Simulation summary

r²SCAN shifted to the HSE06 gap run on CuZnF5 (P21/c) finished: refractive index n at 22° from [100] (λ = 589 nm) = 1.86, n (λ = 589 nm, E at 42° to c) = 1.91, b-axis refractive index at 589 nm = 1.92